Computed values

Ir(acac)3 adsorbed on Ir(111) precovered with 1.2 acac per nm², 1.61 nm² cell, acac: acetylacetonate by rev-vdW-DF2 (remark: this method missed its lab check on clean surfaces) -> energy of adsorption (negative = exothermic) -1.68 eV, change in adsorption energy relative to the clean surface (positive = weaker binding) 0.54 eV
one Pt atom on free-standing monolayer h-BN with a 21.8° tilt boundary of pentagons and heptagons, with N-N bonds by RPBE on r²SCAN+rVV10 geometries (remark: the same calculation in r2SCAN+rVV10 missed its lab check) -> binding energy at the most stable site, relative to the free atom (positive = bound) 1.72 eV, ΔETS for atom permeation, referenced to the gas-phase atom 0.62 eV, energy relative to an adatom on the pristine sheet at its deepest site -0.69 eV, energy at the through-sheet saddle point with respect to an adatom on the defect-free sheet 1.65 eV